First-principles data

Compound; Space group; System; Method; Remark; Result
a-In-Ga-O (cation ratio In:Ga = 1:2); -; O atom (bonded to 2 In and 2 Ga at 1.96 to 2.16 Å), defect-free, quenched sample 8; DFT-r2SCAN; "such values missed their lab check; a learned potential made the glass; the sign means little, as η is near 1"; "¹⁷O C_Q -1.57 MHz; EFG asymmetry parameter η 0.98"
Ge(100)-(2×1), with one F on each dimer atom; -; "etch step (*Ge)2GeF2 + H2O(g) → (*Ge)GeF2(OH) + *GeH (H2O breaking the Ge-Ge back bond; once the site has reacted with 1 F2), 1.28 nm² cell"; rev-vdW-DF2//r2SCAN+rVV10; r2SCAN+rVV10 missed its lab check on barriers; "intrinsic activation barrier (referenced to the adsorbed reactants) 1.45 eV; saddle-point energy relative to the separated-reactant asymptote 0.78 eV; backward activation energy E_a,b 0.58 eV"
beta-silicon nitride; P63/m; substitutional Al impurity at the Si site neighboring a substitutional Ti impurity at the Si site, charge 0, spin 1/2, about C1 symmetry, nucleus: N with 2 Si at 1.77 Å and 1 Al at 1.90 Å, with the most spin; DFT-HSE06; -; p-orbital spin population in the atom's PAW sphere 0.461 electrons
bare tetragonal SrTiO3(001), SrO-ended; -; ordered monolayer of the phosphonic acid C12H27O3P (R-PO(OH)2 → RPO3H* + H*, R = dodecyl, H* on a surface anion), 4.95 molecules per nm², 3 per cell; rev-vdW-DF2; this kind of calculation missed its lab check; SAM thickness (uncoated surface's top atom to molecules' top atom, H atoms excluded) 16.6 Å